[r²SCAN+rVV10//rev-vdW-DF2] the reaction Al(C2H5)(EtCp)* → Al(C2H5)* + (EtCp)* on Al/Ir-terminated IrAl(110) (remark: this method puts whole depositions too far uphill): reaction energy (each species adsorbed separately) = 0.10 eV
[B3LYP-D4/C-PCM] Si(CH3)3–OSi(CH3)3 molecule in water, unreacted, with the bond to be attacked shown as a dash: Si-O distance (bond to the leaving group) = 1.661 Å